Relaxed structures from a DFT study of these cases:
- an N vacancy with added 2 H near the interface of Al2O3 on GaN(0001)
- an N vacancy near the interface of Al2O3 on GaN(0001)

They can include metastable forms and reference structures, such as a clean host or a free molecule. Learned potentials proposed many of the starting structures, and made any amorphous part.

A periodic cell (Al52Ga75H6N74O79, charge +2, net moment 1 μB), relaxed in r2SCAN:
286
Lattice="11.4785 0 0 -0.4415 11.47 0 -0.3313 -0.3754 23.6772" pbc="T T T"
N 7.852 5.506 0.046
N 0.782 10.122 0.013
N 8.735 2.471 0.112
N 2.519 4.019 0.085
N 10.947 4.803 0.122
N 6.53 0.179 0.234
N 0.328 1.711 0.186
N 4.738 6.273 0.177
N 6.946 8.563 0.152
N 3.892 9.372 0.19
N 1.669 7.081 0.255
N 10.013 7.845 0.27
N 9.143 10.904 0.278
Ga 5.152 1.492 0.663
Ga 2.153 2.204 0.689
Ga 7.347 3.747 0.665
Ga 4.309 4.472 0.745
Ga 2.534 10.639 0.725
Ga 8.29 0.746 0.839
Ga 10.466 3.029 0.76
Ga 1.216 5.252 0.781
Ga 9.566 6.017 0.787
Ga 6.55 6.759 0.763
Ga 3.477 7.583 0.799
Ga 0.304 8.397 0.753
Ga 5.655 9.837 0.819
Ga 10.951 11.363 0.773
Ga 8.664 9.103 0.865
N 5.181 1.445 2.664
N 2.11 2.213 2.671
N 10.505 3.001 2.726
N 7.397 3.737 2.676
N 4.309 4.491 2.718
N 6.525 6.792 2.732
N 0.289 8.402 2.683
N 2.532 10.626 2.705
N 10.936 11.409 2.725
N 8.278 0.707 2.775
N 1.233 5.298 2.767
N 9.616 6.029 2.751
N 3.413 7.562 2.775
N 8.697 9.113 2.796
N 5.627 9.857 2.768
Ga 1.602 7.125 3.218
Ga 3.432 0.939 3.331
Ga 0.351 1.719 3.35
Ga 5.648 3.212 3.325
Ga 4.766 6.264 3.347
Ga 6.502 0.188 3.359
Ga 8.73 2.496 3.362
Ga 2.559 3.977 3.354
Ga 10.946 4.771 3.388
Ga 7.844 5.502 3.35
Ga 10.025 7.826 3.353
Ga 6.942 8.574 3.395
Ga 3.853 9.359 3.369
Ga 0.776 10.154 3.366
Ga 9.169 10.901 3.382
H 1.192 7.545 4.858
N 6.518 0.162 5.314
N 3.443 0.894 5.298
N 0.354 1.708 5.316
N 8.763 2.473 5.324
N 5.67 3.2 5.292
N 2.589 3.905 5.316
N 7.892 5.501 5.309
N 4.83 6.243 5.306
N 10.017 7.821 5.315
N 6.954 8.58 5.344
N 3.834 9.287 5.334
N 0.768 10.159 5.322
N 9.181 10.887 5.337
N 11.014 4.785 5.356
Ga 4.35 4.461 5.935
H 2.266 6.443 5.885
Ga 11.369 -0.047 5.996
Ga 8.287 0.685 5.96
Ga 5.196 1.431 5.951
Ga 2.125 2.139 5.982
Ga 10.519 2.969 5.99
Ga 7.425 3.73 5.955
Ga 9.638 6.028 5.976
Ga 6.589 6.777 5.955
Ga 3.609 7.51 6.046
Ga 0.224 8.443 5.953
Ga 8.713 9.113 5.974
Ga 5.63 9.86 5.964
Ga 2.542 10.603 5.982
Ga 1.289 5.074 6.099
N -0.062 -0.109 7.946
N 8.304 0.658 7.91
N 5.186 1.434 7.895
N 2.112 2.176 7.941
N 10.534 2.939 7.945
N 7.432 3.728 7.902
N 4.329 4.493 7.876
N 9.629 6.007 7.919
N 6.564 6.798 7.896
N 3.466 7.561 7.95
N 0.379 8.28 7.875
N 8.78 9.079 7.919
N 5.642 9.867 7.906
N 2.546 10.608 7.924
N 1.23 5.211 8.02
Ga 5.659 3.212 8.514
Ga 4.81 6.262 8.527
Ga 6.993 8.602 8.529
Ga 6.527 0.189 8.562
Ga 3.44 0.91 8.6
Ga 8.751 2.436 8.553
Ga 2.61 3.934 8.591
Ga 10.902 4.726 8.62
Ga 7.864 5.512 8.573
Ga 1.7 7.028 8.584
Ga 10.08 7.771 8.587
Ga 3.883 9.362 8.572
Ga 0.806 10.067 8.614
Ga 9.205 10.869 8.587
Ga 0.364 1.653 8.651
N 5.649 3.242 10.431
N 4.801 6.302 10.431
N 6.504 0.236 10.5
N 3.413 0.91 10.544
N 8.756 2.436 10.484
N 2.622 3.956 10.531
N 7.831 5.523 10.525
N 10.089 7.743 10.53
N 7.001 8.655 10.451
N 3.866 9.365 10.495
N 9.233 10.874 10.523
N 0.361 1.623 10.635
N 10.885 4.731 10.575
N 1.71 7.017 10.552
N 0.812 9.999 10.568
Ga 1.238 5.203 11.023
Ga 7.408 3.709 11.064
Ga 4.396 4.539 11.101
Ga 6.529 6.859 11.096
Ga 3.501 7.575 11.103
Ga 8.787 9.101 11.103
Ga 5.648 9.915 11.083
Ga 8.291 0.658 11.191
Ga 5.163 1.509 11.178
Ga 2.138 2.194 11.238
Ga 10.485 2.913 11.171
Ga 2.546 10.6 11.226
Ga 9.548 6.014 11.3
Ga 0.351 8.225 11.272
Ga -0.5 11.259 11.311
H 8.328 0.574 12.721
O 1.116 5.032 12.846
O 6.596 7.392 12.844
O 4.805 1.935 12.937
O 7.328 3.357 12.875
O 4.797 4.779 12.925
O 3.891 7.502 12.894
O 9.09 8.956 12.92
O 5.338 10.002 12.885
O 1.837 2.453 13.061
O 10.4 3.003 13.09
O 9.042 6.13 13.137
O -0.235 10.706 13.092
O 2.559 10.832 13.093
O 0.238 7.848 13.159
Al 8.152 7.677 13.684
Al 5.611 3.302 13.757
Al 0.509 3.6 13.811
Al 5.303 8.388 13.825
Al 8.73 2.905 13.904
Al 4.042 6.063 13.932
Al 0.852 6.381 13.954
Al 4.166 10.904 13.951
Al 10.577 9.203 14.088
Al 1.138 11.14 14.321
Al 2.835 2.402 14.552
O 8.658 1.327 14.747
O -0.279 5.23 14.83
O 2.442 6.196 14.768
Al 9.349 5.737 14.924
O 6.971 8.632 14.859
O 5.541 0.481 15.013
O 4.121 3.598 14.991
O 4.252 9.428 14.977
O 5.093 6.865 15.067
O 9.654 7.628 15.1
O 3.052 0.737 15.213
O 0.422 0.783 15.189
O 6.664 2.982 15.226
O 8.985 4.021 15.195
O 0.709 9.617 15.23
O 9.442 10.25 15.217
Al 10.147 0.506 15.381
O 1.359 3.15 15.373
Al 7.031 1.177 15.599
O 7.538 5.953 15.648
Al 7.96 9.652 15.952
Al 6.508 7.326 16.137
Al 7.462 4.232 16.291
Al 4.507 0.848 16.505
Al 2.429 6.506 16.514
Al 0.62 1.988 16.649
Al -0.148 5.083 16.64
O 7.259 11.107 16.57
Al 4.337 3.972 16.723
Al 4.075 9.171 16.669
O 10.322 1.465 16.845
O 0.744 6.534 16.876
O 2.596 8.227 16.854
Al 0.974 9.09 16.891
O 9.737 5.834 16.965
Al 9.62 7.617 17.026
O 7.971 8.278 17.087
O 6.146 1.455 17.21
O 3.805 2.376 17.269
O 5.915 4.54 17.357
O 3.218 5.217 17.42
O 5.329 8.065 17.355
O 10.761 8.913 17.436
O 0.002 3.578 17.522
O 3.977 10.765 17.466
O 8.496 3.835 17.779
Al 9.545 2.471 18.036
Al 7.139 0.383 18.089
O 1.515 1.413 18.129
O 1.551 9.864 18.472
Al 9.052 5.371 18.703
O 8.485 1.202 18.77
Al 3.274 2.324 18.952
O 9.689 7.229 19.011
Al 5.063 7.686 19.066
Al 10.261 9.322 19.112
Al 1.525 -0.013 19.204
Al 5.88 4.645 19.181
O 5.899 10.81 19.26
O -0.638 11.036 19.304
Al 0.302 3.48 19.393
O 2.127 3.686 19.371
Al 2.918 5.33 19.376
O 4.638 6.019 19.429
O 3.741 8.824 19.439
O 8.673 10.135 19.368
Al 4.087 10.666 19.363
O 10.556 2.21 19.507
O 10.692 4.966 19.478
O 1.661 6.653 19.455
O 3.392 0.617 19.609
Al 1.936 8.457 19.648
Al 9.856 0.515 19.683
O 4.795 3.281 19.663
O 7.518 5.214 19.707
Al -0.203 6.68 19.822
O 6.486 8.105 19.944
Al 7.101 9.698 19.868
O 0.103 8.521 20.08
O 1.572 -0.263 21.132
O 0.525 3.625 21.325
O 3.026 5.155 21.313
O 3.973 10.634 21.337
O 9.318 0.644 21.418
O 6.719 2.091 21.355
Al 5.226 2.948 21.534
O 5.79 4.774 21.549
O 2.025 8.659 21.474
O 3.403 2.299 21.569
O 8.948 3.869 21.588
Al 7.584 5.136 21.634
O 10.78 6.338 21.567
O 7.225 9.767 21.642
Al 3.16 0.471 21.662
O 7.997 6.923 21.725
O 10.011 9.274 21.74
Al 0.461 9.609 21.737
O 4.816 7.649 21.755
Al 8.339 2.143 21.891
Al 2.227 3.652 21.856
Al 10.596 4.535 21.897
Al 6.614 8.077 21.879
Al 4.467 5.903 21.979
Al 3.652 9.012 21.999
Al 9.603 7.538 22.116
Al 8.75 10.489 22.13
H -0.025 1.323 22.841
H 6.232 -0.229 22.889
H 1.352 6.716 22.91
N 3.085 0.522 23.653
N 5.255 2.872 23.661

A periodic cell (Al52Ga75H6N74O79, net moment 1 μB), relaxed in r2SCAN:
286
Lattice="11.4785 0 0 -0.4415 11.47 0 -0.3313 -0.3754 23.6772" pbc="T T T"
N 2.537 3.97 0.014
N 7.844 5.489 0.024
N 0.794 10.072 0.03
N 0.327 1.662 0.146
N 8.718 2.439 0.085
N 10.915 4.763 0.051
N 6.533 0.157 0.228
N 4.743 6.256 0.151
N 1.679 7.043 0.202
N 6.961 8.542 0.153
N 3.903 9.35 0.184
N 10.045 7.827 0.282
N 9.149 10.874 0.283
Ga 5.156 1.472 0.663
Ga 2.15 2.167 0.651
Ga 10.463 2.984 0.714
Ga 7.349 3.728 0.663
Ga 4.309 4.456 0.713
Ga 1.206 5.2 0.678
Ga 2.544 10.613 0.739
Ga 8.293 0.719 0.845
Ga 9.566 5.996 0.767
Ga 6.543 6.74 0.771
Ga 3.465 7.555 0.802
Ga 0.35 8.334 0.823
Ga 5.665 9.814 0.827
Ga 10.963 11.319 0.788
Ga 8.685 9.069 0.89
N 2.107 2.147 2.616
N 1.194 5.143 2.575
N 5.183 1.44 2.656
N 10.478 2.923 2.662
N 7.394 3.726 2.665
N 4.315 4.488 2.672
N 9.596 6.018 2.716
N 6.513 6.781 2.736
N 3.414 7.549 2.738
N 2.543 10.607 2.706
N 10.953 11.353 2.73
N 8.282 0.678 2.772
N 0.376 8.302 2.76
N 8.732 9.074 2.816
N 5.647 9.845 2.763
Ga 2.556 3.921 3.249
Ga 3.431 0.922 3.333
Ga 0.349 1.685 3.328
Ga 5.636 3.219 3.323
Ga 10.903 4.706 3.277
Ga 4.733 6.274 3.347
Ga 6.502 0.182 3.361
Ga 8.719 2.473 3.358
Ga 7.836 5.499 3.352
Ga 1.651 6.915 3.376
Ga 10.088 7.789 3.382
Ga 6.959 8.561 3.404
Ga 3.863 9.337 3.363
Ga 0.798 10.091 3.393
Ga 9.179 10.876 3.393
N 2.554 3.955 5.205
N 10.911 4.739 5.231
N 6.528 0.215 5.312
N 3.423 0.958 5.297
N 0.341 1.722 5.294
N 8.744 2.486 5.319
N 5.638 3.26 5.289
N 7.853 5.544 5.311
N 4.707 6.332 5.32
N 3.914 9.417 5.319
N 0.772 10.181 5.341
N 9.185 10.89 5.346
Ga 1.284 5.49 5.358
N 10.133 7.818 5.351
N 6.985 8.596 5.352
H 1.884 7.961 5.838
Ga 5.183 1.476 5.937
Ga 2.094 2.241 5.948
Ga 7.409 3.756 5.94
Ga 4.267 4.517 5.907
Ga 11.379 -0.028 5.987
Ga 8.296 0.705 5.956
Ga 10.524 3.005 5.956
Ga 9.653 6.019 5.95
Ga 6.526 6.806 5.951
Ga 3.504 7.676 6.039
Ga 8.765 9.098 5.976
Ga 5.672 9.91 5.957
Ga 2.551 10.659 5.97
Ga 0.326 8.457 6.09
H 1.212 5.413 7.276
N 8.299 0.683 7.913
N 5.176 1.468 7.89
N 2.095 2.227 7.928
N 10.521 2.982 7.935
N 7.416 3.755 7.896
N 4.298 4.525 7.865
N 9.616 6.03 7.916
N 6.535 6.826 7.898
N 8.773 9.098 7.929
N 5.642 9.901 7.908
N 2.534 10.644 7.928
N -0.074 -0.065 7.952
N 3.442 7.594 7.967
N 0.337 8.346 8.017
N 1.21 5.283 8.319
Ga 8.74 2.465 8.534
Ga 5.636 3.252 8.495
Ga 4.774 6.298 8.517
Ga 6.981 8.63 8.52
Ga 6.517 0.225 8.553
Ga 3.422 0.952 8.578
Ga 0.349 1.7 8.634
Ga 2.604 3.96 8.613
Ga 7.843 5.541 8.553
Ga 10.055 7.792 8.62
Ga 3.879 9.404 8.568
Ga 0.791 10.133 8.648
Ga 9.198 10.894 8.582
Ga 10.847 4.748 8.664
Ga 1.693 7.138 8.688
N 5.636 3.272 10.425
N 4.784 6.33 10.437
N 6.492 0.265 10.5
N 3.4 0.941 10.538
N 8.743 2.464 10.475
N 7.817 5.547 10.521
N 6.993 8.679 10.453
N 3.862 9.399 10.503
N 9.221 10.898 10.531
N 0.348 1.656 10.637
N 2.618 3.977 10.565
N 10.856 4.752 10.622
N 1.707 7.068 10.649
N 10.07 7.761 10.571
N 0.805 10.045 10.605
Ga 1.227 5.229 11.026
Ga 7.396 3.731 11.05
Ga 4.391 4.566 11.102
Ga 6.519 6.882 11.08
Ga 3.507 7.611 11.123
Ga 8.774 9.125 11.109
Ga 5.646 9.941 11.07
Ga 8.282 0.685 11.175
Ga 5.152 1.537 11.161
Ga 2.129 2.218 11.236
Ga 10.468 2.931 11.173
Ga 2.544 10.635 11.224
Ga -0.071 -0.176 11.315
Ga 9.526 6.03 11.311
Ga 0.334 8.267 11.3
H 8.318 0.63 12.709
O 6.597 7.4 12.844
O 4.803 1.944 12.933
O 7.316 3.379 12.875
O 4.784 4.791 12.94
O 1.1 5.03 12.858
O 3.901 7.526 12.915
O 9.078 8.981 12.939
O 5.358 10.008 12.887
O 1.821 2.445 13.072
O 10.385 2.993 13.106
O -0.249 10.725 13.109
O 2.564 10.852 13.108
O 9.024 6.139 13.157
O 0.215 7.867 13.199
Al 5.6 3.31 13.75
Al 8.15 7.687 13.682
Al 0.495 3.596 13.806
Al 5.315 8.392 13.821
Al 8.712 2.904 13.898
Al 4.035 6.08 13.934
Al 4.179 10.893 13.937
Al 0.834 6.383 13.954
Al 10.571 9.22 14.092
Al 1.132 11.162 14.324
Al 2.818 2.414 14.559
O 8.634 1.328 14.756
O -0.301 5.236 14.833
O 2.43 6.204 14.766
Al 9.33 5.737 14.932
O 6.969 8.626 14.869
O 5.511 0.486 15.016
O 4.11 3.591 15.005
O 4.261 9.426 14.977
O 5.089 6.862 15.079
O 9.637 7.63 15.118
O 0.402 0.801 15.185
O 3.014 0.76 15.246
O 6.646 2.98 15.228
O 8.966 4.017 15.196
O 0.708 9.646 15.245
O 9.438 10.255 15.237
Al 10.131 0.514 15.374
O 1.341 3.166 15.379
Al 7.006 1.176 15.597
O 7.527 5.944 15.673
Al 7.958 9.646 15.962
Al 6.503 7.323 16.143
Al 7.448 4.223 16.297
Al 4.477 0.846 16.508
Al 2.419 6.5 16.512
Al 0.607 1.982 16.649
Al -0.156 5.068 16.634
O 7.232 11.095 16.563
Al 4.331 3.961 16.734
Al 4.071 9.161 16.664
O 10.303 1.461 16.844
O 2.585 8.223 16.843
O 0.739 6.512 16.888
Al 0.972 9.103 16.895
O 9.73 5.823 16.97
Al 9.616 7.61 17.032
O 7.966 8.275 17.099
O 6.13 1.447 17.213
O 3.793 2.37 17.294
O 5.908 4.525 17.368
O 3.214 5.214 17.417
O 5.327 8.062 17.357
O 10.763 8.903 17.441
O -0.006 3.568 17.521
O 3.97 10.754 17.459
O 8.486 3.821 17.781
Al 9.525 2.453 18.041
Al 7.121 0.367 18.083
O 1.477 1.396 18.13
O 1.55 9.855 18.476
Al 9.049 5.36 18.701
O 8.47 1.179 18.767
Al 3.313 2.32 18.996
O 9.693 7.22 19.005
Al 5.067 7.676 19.069
Al 10.261 9.302 19.124
Al 1.521 -0.023 19.207
Al 5.885 4.642 19.198
O 8.669 10.118 19.348
O 5.893 10.785 19.252
O -0.641 11.017 19.313
Al 0.304 3.45 19.378
O 2.135 3.671 19.362
Al 2.918 5.322 19.368
O 4.638 6.011 19.416
O 1.66 6.639 19.449
O 3.735 8.805 19.418
Al 4.08 10.642 19.357
O 10.541 2.191 19.501
O 10.685 4.946 19.476
O 3.386 0.59 19.587
Al 1.935 8.443 19.649
Al 9.847 0.491 19.678
O 4.812 3.269 19.662
O 7.52 5.225 19.697
Al -0.203 6.665 19.817
O 6.496 8.088 19.938
Al 7.103 9.683 19.866
O 0.109 8.501 20.079
O 1.575 -0.289 21.133
O 6.709 2.044 21.315
O 0.522 3.601 21.289
O 3.036 5.135 21.286
O 3.975 10.608 21.315
O 9.31 0.617 21.408
O 3.406 2.265 21.509
Al 5.236 2.922 21.545
O 8.923 3.839 21.543
O 5.795 4.759 21.516
O 10.775 6.318 21.55
O 2.036 8.641 21.468
Al 7.587 5.128 21.644
O 7.231 9.753 21.636
Al 3.165 0.44 21.667
O 8.016 6.915 21.724
O 4.826 7.635 21.735
O 10.017 9.26 21.73
Al 2.232 3.624 21.811
Al 10.576 4.505 21.849
Al 0.471 9.583 21.763
Al 8.32 2.114 21.877
Al 6.627 8.063 21.891
Al 4.471 5.889 21.969
Al 3.66 8.994 22.01
Al 9.624 7.523 22.137
Al 8.755 10.47 22.144
H -0.028 1.249 22.803
H 6.238 -0.248 22.884
H 1.354 6.738 22.861
N 3.097 0.489 23.63
N 5.259 2.849 23.627

A periodic cell (Al52Ga75H6N74O79, charge -1), relaxed in r2SCAN:
286
Lattice="11.4785 0 0 -0.4415 11.47 0 -0.3313 -0.3754 23.6772" pbc="T T T"
N 7.884 5.496 0.032
N 8.752 2.454 0.104
N 2.542 3.996 0.072
N 10.967 4.78 0.12
N 4.777 6.254 0.146
N 6.988 8.552 0.145
N 0.809 10.063 0.059
N 6.555 0.176 0.223
N 0.35 1.675 0.186
N 1.709 7.052 0.246
N 3.927 9.373 0.174
N 10.085 7.831 0.317
N 9.168 10.885 0.285
Ga 5.172 1.482 0.677
Ga 2.169 2.189 0.708
Ga 7.37 3.739 0.678
Ga 4.326 4.467 0.748
Ga 10.489 3.001 0.768
Ga 1.243 5.238 0.804
Ga 9.597 6.002 0.817
Ga 6.576 6.748 0.77
Ga 3.51 7.569 0.797
Ga 5.691 9.829 0.819
Ga 2.559 10.621 0.753
Ga 10.982 11.324 0.809
Ga 8.314 0.731 0.854
Ga 0.392 8.326 0.912
Ga 8.709 9.078 0.899
N 5.191 1.443 2.662
N 2.12 2.187 2.671
N 10.504 2.96 2.71
N 7.404 3.733 2.673
N 4.318 4.487 2.704
N 1.242 5.227 2.719
N 6.566 6.787 2.722
N 3.514 7.57 2.699
N 5.68 9.866 2.746
N 2.546 10.617 2.709
N 10.962 11.363 2.743
N 8.296 0.695 2.775
N 9.632 6.018 2.76
N 8.751 9.089 2.815
N 0.435 8.269 2.862
Ga 5.646 3.219 3.336
Ga 4.795 6.275 3.347
Ga 6.516 0.19 3.369
Ga 3.435 0.926 3.35
Ga 0.357 1.692 3.361
Ga 8.732 2.487 3.373
Ga 2.555 3.964 3.36
Ga 10.958 4.74 3.378
Ga 7.863 5.503 3.371
Ga 10.101 7.804 3.422
Ga 6.975 8.571 3.404
Ga 3.894 9.358 3.35
Ga 0.802 10.091 3.431
Ga 9.186 10.887 3.409
Ga 1.839 6.936 3.581
N 6.507 0.202 5.316
N 3.409 0.935 5.307
N 0.325 1.726 5.317
N 8.712 2.474 5.328
N 5.631 3.233 5.294
N 2.53 3.967 5.319
N 10.888 4.71 5.318
N 7.856 5.529 5.321
N 4.79 6.29 5.298
N 6.946 8.603 5.345
N 3.896 9.406 5.288
N 10.006 7.859 5.36
N 0.715 10.201 5.357
N 9.153 10.909 5.357
Ga 3.358 7.569 5.812
Ga 5.166 1.456 5.944
Ga 4.297 4.518 5.915
Ga 1.19 5.284 5.923
H 1.837 8.2 5.925
Ga 11.348 -0.025 6.004
Ga 8.26 0.7 5.969
Ga 2.089 2.199 5.977
Ga 10.476 2.969 5.978
Ga 7.393 3.754 5.95
Ga 9.629 6.046 5.966
H 0.618 6.792 6.005
Ga 6.531 6.807 5.952
Ga 8.701 9.123 5.984
Ga 5.621 9.887 5.951
Ga 2.516 10.61 5.962
Ga 0.239 8.44 6.135
N 3.395 7.553 7.844
N 8.265 0.681 7.926
N 5.154 1.457 7.896
N 2.078 2.2 7.943
N 10.492 2.965 7.946
N 7.396 3.748 7.905
N 4.3 4.511 7.865
N 9.592 6.038 7.925
N 6.524 6.823 7.9
N 8.726 9.111 7.94
N 5.601 9.889 7.905
N 2.503 10.631 7.923
N -0.109 -0.065 7.967
N 1.21 5.248 7.963
N 0.269 8.375 8.08
Ga 8.716 2.463 8.546
Ga 5.616 3.241 8.5
Ga 2.556 3.984 8.534
Ga 4.736 6.309 8.461
Ga 1.638 7.07 8.538
Ga 6.943 8.628 8.516
Ga 3.825 9.343 8.503
Ga 6.483 0.207 8.554
Ga 3.405 0.93 8.577
Ga 0.326 1.692 8.635
Ga 10.896 4.763 8.568
Ga 7.827 5.537 8.553
Ga 10.007 7.802 8.629
Ga 9.166 10.895 8.592
Ga 0.762 10.13 8.656
N 5.614 3.261 10.433
N 4.759 6.329 10.399
N 6.462 0.257 10.506
N 3.382 0.932 10.542
N 8.719 2.461 10.488
N 2.587 3.98 10.506
N 7.794 5.541 10.524
N 6.963 8.676 10.453
N 3.826 9.377 10.464
N 9.194 10.899 10.545
N 0.326 1.651 10.638
N 10.855 4.755 10.557
N 1.674 7.04 10.554
N 10.028 7.761 10.58
N 0.783 10.048 10.616
Ga 7.372 3.729 11.05
Ga 1.208 5.227 10.989
Ga 5.601 9.928 11.047
Ga 10.456 2.943 11.14
Ga 4.359 4.568 11.06
Ga 6.487 6.877 11.06
Ga 3.464 7.59 11.074
Ga 8.741 9.125 11.111
Ga 8.252 0.68 11.182
Ga 5.125 1.531 11.169
Ga 2.108 2.223 11.2
Ga 0.318 8.248 11.241
Ga 2.527 10.62 11.211
Ga -0.093 -0.18 11.317
Ga 9.512 6.022 11.282
H 8.268 0.631 12.717
O 1.091 5.037 12.83
O 6.568 7.387 12.833
O 7.305 3.384 12.881
O 4.755 4.784 12.912
O 3.867 7.513 12.883
O 9.05 8.979 12.942
O 5.32 9.999 12.871
O 4.779 1.945 12.953
O 1.828 2.461 13.047
O 10.385 3.012 13.086
O 9.016 6.135 13.148
O -0.272 10.723 13.115
O 2.55 10.848 13.102
O 0.211 7.868 13.168
Al 5.595 3.321 13.743
Al 8.124 7.674 13.662
Al 0.504 3.598 13.786
Al 5.282 8.385 13.798
Al 8.718 2.911 13.885
Al 4.013 6.073 13.912
Al 0.827 6.388 13.927
Al 4.163 10.898 13.937
Al 10.557 9.206 14.073
Al 1.124 11.15 14.307
Al 2.841 2.413 14.524
O 8.646 1.338 14.754
O -0.297 5.244 14.827
O 2.413 6.206 14.76
Al 9.333 5.743 14.92
O 6.956 8.621 14.858
O 5.526 0.472 15.015
O 4.114 3.609 15.002
O 4.244 9.423 14.973
O 5.07 6.859 15.06
O 9.647 7.63 15.112
O 0.411 0.799 15.17
O 3.034 0.764 15.233
O 6.641 2.983 15.232
O 8.97 4.021 15.189
O 0.715 9.643 15.242
O 9.439 10.249 15.231
Al 10.139 0.506 15.365
O 1.352 3.16 15.361
Al 7.016 1.179 15.591
O 7.519 5.943 15.659
Al 7.955 9.639 15.947
Al 6.491 7.318 16.125
Al 7.458 4.222 16.296
Al 4.49 0.848 16.503
Al 2.414 6.493 16.51
Al 0.622 1.973 16.632
Al -0.164 5.058 16.628
O 7.245 11.095 16.557
Al 4.348 3.969 16.732
Al 4.066 9.159 16.663
O 10.32 1.433 16.844
O 2.579 8.22 16.847
O 0.746 6.479 16.924
Al 0.98 9.121 16.896
O 9.726 5.828 16.959
Al 9.622 7.616 17.027
O 7.967 8.273 17.087
O 6.144 1.443 17.211
O 3.815 2.376 17.293
O 5.925 4.526 17.381
O 3.238 5.225 17.414
O 5.323 8.056 17.35
O 10.774 8.906 17.441
O -0.026 3.547 17.506
O 3.975 10.756 17.459
O 8.505 3.819 17.777
Al 9.566 2.461 18.029
Al 7.147 0.372 18.079
O 1.495 1.385 18.11
O 1.562 9.862 18.481
Al 9.068 5.364 18.697
O 8.495 1.19 18.761
Al 3.325 2.331 18.99
O 9.704 7.227 19.001
Al 5.079 7.681 19.069
Al 10.275 9.302 19.128
Al 1.534 -0.015 19.212
Al 5.905 4.643 19.216
O 5.908 10.794 19.249
O 2.14 3.679 19.334
O 8.684 10.123 19.346
O -0.626 11.019 19.322
Al 0.315 3.469 19.385
O 10.716 4.963 19.441
Al 2.933 5.324 19.373
O 4.655 6.014 19.425
O 3.751 8.815 19.421
Al 4.091 10.656 19.359
O 10.566 2.197 19.507
O 1.684 6.645 19.465
O 3.393 0.606 19.592
Al 9.864 0.501 19.68
O 4.823 3.27 19.675
O 7.55 5.219 19.706
Al 1.947 8.449 19.655
Al -0.188 6.667 19.817
O 6.513 8.092 19.931
Al 7.119 9.688 19.864
O 0.122 8.499 20.081
O 1.587 -0.284 21.148
O 6.745 2.079 21.332
O 0.548 3.625 21.304
O 3.06 5.128 21.294
O 3.985 10.626 21.314
O 9.329 0.624 21.412
O 3.411 2.282 21.537
O 5.827 4.77 21.513
O 2.052 8.652 21.471
Al 5.256 2.935 21.566
O 8.976 3.853 21.572
O 10.797 6.314 21.558
O 7.252 9.76 21.631
Al 3.17 0.455 21.689
Al 7.625 5.135 21.659
O 8.05 6.926 21.731
O 4.846 7.644 21.732
O 10.039 9.261 21.744
Al 0.489 9.586 21.789
Al 8.357 2.13 21.899
Al 2.245 3.641 21.872
Al 10.62 4.515 21.924
Al 6.652 8.068 21.893
Al 4.496 5.893 21.97
Al 3.68 9.007 22.007
Al 8.775 10.475 22.149
Al 9.658 7.524 22.171
H 0 1.275 22.843
H 6.26 -0.22 22.879
H 1.341 6.722 22.905
N 5.275 2.862 23.639
N 3.105 0.507 23.651
